Simulation summary

According to DFT-HSE06, the (B(Al) + Sc(Al)) complex in aluminum nitride (AlN) (charge +1, spin 1/2, about Cs symmetry, nucleus: N with 4 Al at 1.87 to 1.90 Å, 2.91 Å from the atom with the most spin, mean of 2 alike) has a ¹⁴N isotropic hyperfine coupling constant of 3.48 MHz, a dipolar hyperfine coupling T of ¹⁴N (A∥ = A_iso + 2T) of 2.42 MHz, a quadrupolar coupling constant C_Q for nitrogen-14 of 0.13 MHz, an asymmetry parameter η of 0.70, a N↑ − N↓ in the atom's Voronoi cell of 0.041 electrons and a l = 0 projected spin population in the atom's PAW sphere of 0.002 electrons.